Ca3 Cr1 N3 (space group #63), neutral Cr-site vacancy, 28-atom cell, from the pure elements by DFT (r2SCAN) → formation energy E_f 4.31 eV
Ti4ZnN2 (space group Cmcm), neutral Ti vacancy (4-fold site), 42-atom cell, from the pure elements by DFT-PBEsol → formation energy E_f 5.12 eV
Ca2Ni4InSi3 (space group P-4m2), neutral Ca vacancy, 30-atom cell, from the pure elements by DFT-PBEsol → formation energy E_f 3.62 eV
Au1 La2 Li1 O2 Se2 (space group #115), neutral Au-site vacancy, 32-atom cell, from the pure elements by PET-OMat-S+D3(BJ) (machine-learned potential) → formation energy E_f 0.07 eV
In1 Ta3 (space group #223), neutral Ta-site vacancy, 32-atom cell, Ta-rich by r2SCAN+SOC → formation energy E_f 1.91 eV
Ag1 I5 Na4 (space group #166), neutral I-site vacancy (site 2 of 3), 30-atom cell, from the pure elements by DFT (LDA) (remark: doubtful: it includes the strain energy of another functional's geometry) → formation energy E_f 3.97 eV
Al3 Mo1 Ru4 (space group #123), neutral Ru-site vacancy, 32-atom cell, from the pure elements by PET-OMAD-S (machine-learned potential) → formation energy E_f 2.10 eV
Ba3 Fe2 O9 Sc1 (space group #164), neutral Fe-site vacancy, 30-atom cell, from the pure elements by hybrid DFT (HSE06) (remark: doubtful: it includes the strain energy of another functional's geometry) → formation energy E_f 8.63 eV